Calculated properties

Formula & Theory & Remark & E(dissociated, chemisorbed) − E(free gas + sheet) [eV] \\
\hline
one HF molecule on free-standing monolayer 1H-MoS2 with two S vacancies, one in each face at the closest possible separation & RPBE-D3(0) on r2SCAN+rVV10 geometries & r2SCAN+rVV10 missed its lab check on the few such cases measured; one such state, which may not be the lowest & -0.80 \\